According to HSE06 on r2SCAN geometries, a Ga atom (bonded to 5 O; 2.46 Å from the defect) at interstitial H (charge -1; as a hydroxyl; nearest metals Ga at 2.4 Å, Ga at 2.5 Å, Zn at 2.8 Å, Ga at 2.9 Å and Ga at 3.1 Å) in non-crystalline InGaZnO<sub>4</sub> (remark: such values missed their lab check; a learned potential made the glass; metals trap two of the electrons, and in HSE06 such forms are almost never as stable as charge +1) has a quadrupole interaction constant C_Q of the ⁷¹Ga nucleus of -18.9 MHz.